First-principles data

Within DFT (r2SCAN), P substituting for Se in Ag1 In2 Mn1 Se4 (space group No. 121) (1/16 substitution) is found to have a near-Fermi-level density of states (DOS, window half-width ≈ 0.4 eV) of 0.256 states/eV per atom, a spin polarization P close to the Fermi level of -31.42 %, a total magnetic moment per cell of 18.82 μB and a maximum spin magnetic moment on a single atom of 4.391 μB. Within DFT-PBEsol, a neutral Pt vacancy (site 3 of 3) in Sr2Pt4Al3Si (space group C222) (30-atom cell) is found to have a near-Fermi-level density of states (DOS, window half-width ≈ 0.4 eV) of 0.511 states/eV per atom. Neutral antisite Al on the Cu sublattice in theta-Al$_2$Cu (space group No. 140) (24-atom supercell) was studied in DFT (LDA), where its near-Fermi-level density of states (DOS, window half-width ≈ 0.4 eV) equals 0.310 states/eV per atom. Within vdW-DF-cx, Ca substituting for La in La1 P1 Pd1 (space group No. 194) (1/8 substitution) (remark: doubtful) is found to have a near-Fermi-level density of states (DOS, window half-width ≈ 0.4 eV) of 0.214 states/eV per atom. Within PBEsol+SOC, Sc substituting for Fe in Fe1 Si2 (space group No. 123) (1/8 substitution) is found to have a near-Fermi-level density of states (DOS, window half-width ≈ 0.4 eV) of 0.515 states/eV per atom, a total magnetic moment per cell of 2.921 μB, a maximum spin magnetic moment on a single atom of 0.473 μB and a maximum absolute local orbital moment of 0.007 μB. A neutral Zr-site vacancy in Ta2 Zr1 (space group No. 227) (24-atom supercell) was studied in DFT-PBEsol, where its near-Fermi-level density of states (DOS, window half-width ≈ 0.4 eV) equals 1.374 states/eV per atom. Br1 I1 La1 (space group No. 11) was studied in HSE06+D3(BJ), where its near-Fermi-level density of states (DOS, window half-width ≈ 0.4 eV) equals 0.478 states/eV per atom. Within DFT (LDA), O substituting for N (next to 6 Ti) in Ti2V2AlN3 (space group P63/mmc) (16.7% O) is found to have a near-Fermi-level density of states (DOS, window half-width ≈ 0.4 eV) of 0.543 states/eV per atom.